Simulation summary

orthorhombic AgTaO3 (silver tantalate) [Pnma] by r²SCAN → E_f -2.23 eV per atom
trigonal KLiPuBr6 [P-31c] by r2SCAN+U → E_f -1.73 eV per atom